Computed values

* Sr<sub>2</sub>Ca<sub>4</sub>SnGeO<sub>2</sub> in Cmmm, orthorhombic: DFT (PBE) (remark: doubtful: it includes the strain energy of another functional's geometry) ΔE<sub>mix</sub> vs. P4/mmm Sr<sub>6</sub>SnGeO<sub>2</sub> and P4/mmm Ca<sub>6</sub>SnGeO<sub>2</sub> 20.91 meV atom⁻¹